DFT results

Calculations on orthorhombic CeCoC2 (space group Amm2, orthorhombic) with r2SCAN yield a largest atomic magnetic moment of 0.58 μB, a μ0M of 0.00 T, a Fermi-level spin polarization magnitude of 0.0 % and a magnetic energy difference ΔE = E_other − EFM (lowest-energy other order) of -10 meV per magnetic atom.